* RuIr$_{2}$Cu (P4/mmm): PET-OMat-S (machine-learned potential) mean atomic volume 13.7 Å^3/atom
* YNb3Al8 (R3m): MACE-MPA-0 (machine-learned potential) (remark: without LO-TO splitting) highest optical phonon frequency at Γ 510 1/cm
* Tl$_{2}$SrPb$_{2}$Se$_{4}$ (C2/m), on the lattice of Cs2SrPb2Se4: HSE06 lowest q = 0 optical phonon frequency ν$_{opt}$ (minus sign if imaginary) 15.66 1/cm
* LaY3O8 (Cm): MACE-MPA-0 (machine-learned potential) shear modulus (VRH average) 50.75 GPa, Hill-averaged Young's modulus 132.4 GPa, ω$_{max}$(Γ) of the simulation cell 770.2 1/cm, alloy formation enthalpy from the Amm2 parent compounds LaO$_{2}$ and YO$_{2}$ 1.073 meV atom⁻¹, Hill-averaged Poisson ratio 0.305, longitudinal sound speed in the polycrystalline material 5.820 km/s